Ba6AlSb2 (P-62m)
functional: r2SCAN+rVV10
formation energy: -0.78 eV per atom